compound & case & method & remark & result \\
\hline
methylated a-SiO$_{2}$ (SiOCH model) with 2.8 Si-CH$_{3}$ and 1.4 OH per nm² & reaction GeH4 → GeH3* + H* (with the H going to the surface's O, opening one of the surface's Si-O bonds), 1.45 nm² cell & HSE06-D3(BJ)//r2SCAN+rVV10 & r2SCAN+rVV10 missed its lab check on barriers; a lower path may exist; one patch of a glass that a learned potential made; the slab may have a lower form & barrier height measured from the adsorbed state 2.82 eV; transition-state energy relative to the separated reactants 2.42 eV \\
Si(111) with a full layer of H, one on each top Si atom & etch step (*Si)2SiCl2 → the surface without it + SiCl2(g) (SiCl2 leaving; once the site has reacted with 1 HCl), 1.15 nm² cell & HSE06-D3(BJ)//r2SCAN+rVV10 & r2SCAN+rVV10 missed its lab check on barriers; the saddle may be that of another motion & forward activation energy 2.88 eV; activation energy of the reverse reaction, measured from the adsorbed products 0.13 eV; E$_{a}$,overall (largest rise from any state to a later one, incl. desorption) 3.39 eV \\